Computed values

Crystal & Symmetry & Case & Method & Step in an electron's potential energy across the fault (going towards the cation face) [eV] \\
\hline
silicon carbide (SiC) & F$\bar{4}$3m, #216 & (111) CTB, a rotation twin, under 3% compressive strain along the plane's normal, counting the work against that constant stress & LDA on r²SCAN geometries & 0.169 \\
AlN & P63mc & I1 stacking fault on (0001) & HSE06 on r²SCAN geometries & -0.290 \\
cadmium sulphide (CdS) & F$\bar{4}$3m, #216 & four-layer hexagonal inclusion on (111), both faces together & PBEsol on r²SCAN geometries & 0.130 \\